Be [No. 194], under uniaxial tension along [0001], all other stress components relaxed / DFT (r2SCAN) / tensile modulus at low strain: 400 GPa
AlOF (amorphous), ligand transfer F* + B(CH3)3 → CH3* + BF(CH3)2, which hands CH3 to a top Al atom (originally bonded to 4 F and 2 O), 1.39 nm^2 surface supercell / HSE06-D3(BJ)//r2SCAN+rVV10 (remark: r2SCAN+rVV10 missed its lab check on barriers; includes a rearrangement after desorption; one site of one small amorphous model; the starting site has a lower form) / maximum energy climb along the path through desorption, from any state to a later one: 1.49 eV
Si(111), with one H on each top Si atom, then modified (added H: 10.4 per nm²), recoil ejection of H from the surface, kick along the outward normal to the H atom, which has 1 H-Si bond to the surface and is outermost, 1.15 nm² cell at 0 K / r2SCAN molecular dynamics (remark: this method missed its lab check on differences between elements' cohesive energies; from the kinematics of one elastic head-on hit from behind, so not a sputtering threshold) / lowest helium ion kinetic energy that can impart the threshold recoil: 5.77 eV / lowest neon ion kinetic energy that can impart the threshold recoil: 20.5 eV / lowest argon ion kinetic energy that can impart the threshold recoil: 38.6 eV / lowest krypton ion kinetic energy that can impart the threshold recoil: 79.0 eV / lowest xenon ion kinetic energy that can impart the threshold recoil: 123 eV / electron energy Ee required to produce the threshold recoil in a head-on elastic collision: 1.70 keV
TiAlN2 [No. 141], bound Cl–vacancy pair, with the vacancy on the Al site,, neighbours of Cl: 6 N, 3 Ti, 1 Al, one host Ti hopped from its site into a site of Al, vacancy creation counted, HCl as Cl source with H2 as by-product, removed Al to the pure element / r2SCAN+rVV10 on rescaled r2SCAN geometries (remark: not checked against measurements) / dissolution energy neglecting zero-point vibrations: 7.73 eV / ΔE_sol (with r2SCAN ZPE correction): 7.75 eV
hydrolytic cleavage of the silicon–oxygen bond of the SiO2 model compound Si(OSiH3)(OH)2-OSiH3 by H2O in an aqueous medium, microsolvated by 2 additional waters, in pure water, associative channel / DLPNO-CCSD(T)/CBS//B3LYP-D4 plus ωB97M-V/SMD solvation (remark: this method missed its lab check; in ωB97M-V/SMD it lies below a neighboring minimum, so is no barrier from that side) / ΔG‡(TS2, H transfer) measured from the separated reactants at 25 °C: 100.4 kJ mol⁻¹ / ΔG(separated reactants → TS3, 25 °C) for Si–O cleavage coupled with 2 H transfers: 102.6 kJ mol⁻¹
TiN(111) covered by 2/3 ML O + 1/3 ML OH, both on the N sites that continue the bulk lattice, Cl atom (in Cl5Si2; bonded to Si; one of 5 alike) of the adsorbed product of the step O-H* + Si2Cl6 → O-Si(SiCl3)Cl2* + HCl (SiCl3 = trichlorosilyl), areal coverage of 1.08 per square nanometer / r2SCAN+rVV10 (remark: an idealized termination; the product may have lower forms) / Cl-Si bond distance: 2.05 angstrom / z coordinate relative to the highest non-hydrogen atom of the slab without adsorbate: 4.9 angstrom
a single Cl adatom on monolayer WS2 / HSE06+D3(BJ)//r2SCAN+rVV10 (remark: not checked against measurements) / adatom adsorption energy E_ads (gas-phase atom as zero, negative if bound): -0.777 eV
Mg,Nb:HfO2, orthorhombic Pbcn, 3.12% Mg + 6.25% Nb on cation sites, 0 GPa, Hf29Nb2MgO64 quasirandom supercell, single configuration / DFT (r2SCAN) (remark: not checked against measurements) / total energy difference with respect to the polar Pca2_1 polymorph: 10.4 meV per formula unit
CHC(C)CHCHC* → CHCCHCHC* + C* on Al-terminated Ni2Al3(10-11) / optB88-vdW//rev-vdW-DF2 (remark: not checked against measurements) / energy change of the surface reaction, each species adsorbed on its own: -0.85 eV
N diffusion along the Σ5 (210)[001] symmetric tilt grain boundary in fcc Ir / DFT (r2SCAN) (remark: this method missed its lab check) / activation energy Q for diffusion parallel to [001], incl. any defect formation: 0.68 eV / activation energy Q for diffusion parallel to [1-20], incl. any defect formation: 1.26 eV / minimum activation energy over directions, referenced to bulk diffusion: -1.59 eV / ΔQ + E_seg for the direction of lowest activation energy, with ΔQ = Qgb − Q_bulk: -2.81 eV
gaseous Mo(NtBu)2H, name: bis(tert-butylimido)hydridomolybdenum / G0W0@ωB97X-D3(BJ)//ωB97X-D3(BJ) (remark: not checked against measurements) / EB of occupied level 1 (numbered from the HOMO, degenerate levels grouped): 7.2 eV / EB of occupied level 2 (numbered from the HOMO, degenerate levels grouped): 8.9 eV / EB of occupied level 3 (numbered from the HOMO, degenerate levels grouped): 9.0 eV / EB of occupied level 4 (numbered from the HOMO, degenerate levels grouped): 9.3 eV / EB of occupied level 5 (numbered from the HOMO, degenerate levels grouped): 9.9 eV / EB of occupied level 6 (numbered from the HOMO, degenerate levels grouped): 10.1 eV
the reaction Si2H6* → SiH3SiH2* + H* on Si-terminated Mo3Si(110) precovered with 7.4 Br per nm², 1.35 nm² cell / optB88-vdW//rev-vdW-DF2 (remark: the same calculation in rev-vdW-DF2 missed its lab check on clean surfaces' barriers; the layer rearranges into a higher form than its reference, and a lower one may exist; an adsorbed state may be short-lived) / reverse reaction barrier with respect to separately adsorbed products: 0.72 eV
uncovered (111) face of platinum, Hf atom (in C6H18HfN3; bonded to 3 N, and to 3 Pt of the surface) of the adsorbed product of the step Hf(NMe2)4 → Hf(NMe2)3* + NMe2*, areal coverage of 0.94 per square nanometer / r2SCAN+rVV10 (remark: the program warned about the relaxation's electronic state; the product may have lower forms) / minimum bond distance r_min(Hf–N): 2.03 angstrom / Hf-N bond length (max): 2.19 angstrom / shortest adsorbate–surface Hf–Pt distance: 2.68 angstrom / largest Hf(adsorbate)–Pt(surface) bond distance: 3.43 angstrom / z coordinate relative to the highest non-hydrogen atom of the slab without adsorbate: 2.4 angstrom
uncovered (0001) face of ruthenium, band of the antisymmetric W-F stretch of F bonded to Ru and W (the higher in wavenumber of 2 such; one mode per cell) at the reacting site before the step WF5* → WF4* + F* (earlier: WF6 dissociates at its bond to F), supercell cross-section 1.0 nm² / r2SCAN+rVV10 (remark: such values missed their lab check in r2SCAN+rVV10) / harmonic wavenumber: 483 cm^-1
uncovered (111) face of rhodium, Si atom (in SiH; bonded to H, and to 3 Rh of the surface) of reacted SiH2 (split into SiH (on Rh) and H (on Rh)), areal coverage of 1.01 per square nanometer / PBEsol ΔSCF on r2SCAN+rVV10 geometries (remark: not checked against measurements; other products may be lower) / work-function-corrected Si 2p3/2 binding energy shift vs. Si with 2 bonded H neighbours in SiH2 vapour (Φ of the adsorbate-free surface added): -3.94 eV
Nb(110) slab, initially bare, with N surface coverage of 6.5 atoms per square nanometre, removal of one surface atom as Nb(g), 0.92 nm^2 surface supercell / RPBE//r2SCAN+rVV10 (remark: not checked against measurements; a rebuilt layer, which a real surface needn't reach; an upper bound) / ΔE_rem (minimum over sites found, any ligands supplied by the surface): 7.78 eV
InGaZnO4 [No. 10], Hf–vacancy complex (HfIn–VGa), ordered cation sublattice, on the In site of 6 O neighbours (2.19 Å mean bond length), net spin 0 μB at +2, 1 μB at +1, in metastable states at +2 and +1 / DD-r2SCAN (remark: the same atoms are lower as another defect; the spin is unsure; may be a broken-symmetry spin state; the carrier changes its orbital on the way; from an extrapolated curve; such barriers missed their lab check, and real ones can be far lower) / classical barrier for hole capture at charge state +1 (configuration-coordinate diagram): 0.02 eV
clean GaAs(110), strained by −3.0% in its plane, neutral Al atom on Ga's site, 1.27 nm² cell / HSE06-D3(BJ)//r2SCAN+rVV10 (remark: r2SCAN+rVV10 missed its lab check) / E_seg(6→surface), negative = favourable: 0.21 eV / total-energy difference E_2nd layer − E_6th layer: -0.03 eV / ΔE_seg(L6→L3), negative for favourable segregation: 0.00 eV / E_seg(6→4), negative = favourable: 0.00 eV
Be-Si codoped zincblende GaN with 8.33% and 8.33% of the cations replaced, respectively, 0 GPa, Ga40Be4Si4N48 quasirandom supercell, single configuration / r2SCAN+rVV10 / Ga effective coordination number: 4.0 / average bond length of Ga: 1.938 angstrom / Si effective coordination number: 4.0 / average bond length of Si: 1.771 angstrom / Be effective coordination number: 3.9 / average bond length of Be: 1.802 angstrom
Ir-site Si at the [1-10] symmetric tilt Σ3 (111) grain boundary in CsCl-type IrAl, solute coverage of one atom per 0.62 nm² / DFT (PBEsol) (remark: not checked against measurements; the fracture surfaces are metastable) / Δ(2γ_int) per solute atom in the Rice-Wang model, solute in the as-cleaved position (negative = embrittling): -1.42 eV
acetic acid adsorbed on fluorinated monoclinic ZrO2(001), with 7.5 bridging F per nm², molecularly adsorbed at 0.93 per nm² / RPBE-D3//r2SCAN+rVV10 (remark: not checked against measurements) / Ead (negative values indicate attraction to the surface): -1.14 eV
Nb3Al [No. 223], isolated 0.49 nm thick (111) slab, conduction along [10-1] at 300 K, 7 layers of atoms, each face ending in aluminum / PBEsol + non-self-consistent spin-orbit coupling on rescaled r2SCAN geometries (remark: not checked against measurements; very sensitive to the Fermi level) / ballistic Landauer conductance per width: 2.70 G₀/nm / ballistic conductance per unit cross-sectional area: 0.433 ×10¹⁵ S/m² / ballistic conductance per unit area relative to bulk: 0.463 / conductivity relative to bulk at the same constant relaxation time: 0.414
Ti2AlN [No. 194], Mn interstitial defect (Mn_i) / PBEsol on r2SCAN geometries / Mn site moment, m(Mn): 1.26 μB
cleavage of the Sn–O bond in the tin-oxo resist model cluster Sn(OH)3-OSn(OH)2CH3 by aqueous H3PO4, microsolvated by 3 extra waters, 1 mol/L etchant, metal binds the entering ligand first / PBE0-D3(BJ)/SMD//B3LYP-D4 (remark: this method missed its lab check; includes the metal's uptake of water; the metal may hold too few waters; forms with a further bridge, which can be much lower, were left out) / ΔG(separated reactants → reactant complex) at 25 °C: -55.7 kJ mol⁻¹ / Gibbs free energy change from the separated reactants to the product complex at 25 °C: -70.1 kJ mol⁻¹